Computed values

- amorphous In-Ga-Zn oxide (In:Ga:Zn = 3:1:2), In atom (with a share of the trapped electrons; neighbours O at 2.05, 2.14, 2.15 and 2.37 Å; nearest metal In at 2.82 Å; 5.1 Å from the defect) at interstitial H (charge -1; as a hydroxyl; nearest metals Zn at 2.3 Å, In at 2.4 Å, In at 2.7 Å, In at 2.8 Å and In at 3.0 Å): r²SCAN (remark: a learned potential made the glass; metals trap two of the electrons, and in HSE06 such forms are almost never as stable as charge +1; includes a lasting rearrangement of the glass) Δn_s in the atomic sphere relative to the same atom without the defect 0.10
- Y2Al3Si2 (C2/m), r2SCAN structure, axes b < c < a: r²SCAN+SOC v_F (Fermi-surface average) 7.41 ×10⁵ m/s
- clean (111) surface of platinum, reaction BuSH → C4H9S* + H* (by C-H scission; BuSH = butanethiol), 1.07 nm² of surface per supercell: rev-vdW-DF2//r²SCAN+rVV10 (remark: not checked against measurements; its electronic state is in doubt) energy change from isolated reactants to adsorbed products, surface annealed -1.61 eV
- CH₃NH* fragmentation step giving CH₃* + NH* on an Ru(0001) slab: r²SCAN+rVV10//rev-vdW-DF2 (remark: not checked against measurements) Δ_rE for separately adsorbed species -1.07 eV
- silicon(IV) oxide (SiO₂), recoil event initiated on the silicon sublattice, α-quartz structure, bonded to 4 O, 180-atom cell at 0 K, kicked about 3° off the line of one of its bonds, away from that neighbour, 66° from pointing at a bonded neighbour, 68° from the c axis, on a line that passes 1.4 Å from the Si atom 4.7 Å ahead: r²SCAN molecular dynamics peak kinetic energy of any non-PKA atom (11.9 eV recoil) 1.3 eV, peak kinetic energy of any non-PKA atom (14.3 eV recoil) 1.4 eV, peak kinetic energy of any non-PKA atom (17.2 eV recoil) 1.7 eV, peak kinetic energy of any non-PKA atom (20.6 eV recoil) 2.4 eV, peak kinetic energy of any non-PKA atom (24.8 eV recoil) 1.3 eV, peak kinetic energy of any non-PKA atom (29.7 eV recoil) 2.6 eV
- (0001) surface of β-Si₃N₄ bearing 6.0 NH₂ and 6.0 NH per square nanometer, band of the symmetric N-H stretch of weakly hydrogen-bonded NH2 bonded to Si (4 modes per cell) at the reacting site before the step N-H* + Hf(MeCp)2Me(OMe) → N-Hf(MeCp)2(OMe)* + CH4, computational cell 1.5 nm² in area: GGA-PBEsol (remark: not checked against measurements) infrared intensity per cell for polarization perpendicular to the surface 7.6 km/mol
- pristine cobalt (0001) substrate, N atom (in C6H15NSi; bonded to 2 C and Si) of reacted SiH3(NiPr2) (split into C6H15NSi (on Co) and 2 × H (on Co)), adsorbate coverage of 1.19 per nm²: r²SCAN on r²SCAN+rVV10 geometries (remark: other products may be lower) Bader effective charge of nitrogen in the ground state -1.56 e
- oxygen-deficient Be-doped rutile TiO₂ (1 Ti-site Be and 1 O vacancy in 12 f.u.), most stable configuration found, cell and ions fully relaxed, P1 symmetry, ideal rutile axes (a ≤ b): DFT-LDA (remark: the same calculation in PBEsol on the r2SCAN+rVV10 structure missed its lab check) optical dielectric constant along the a axis 6.48, ε_∞ (E ∥ b) 6.46, optical permittivity ε_∞ along c 7.62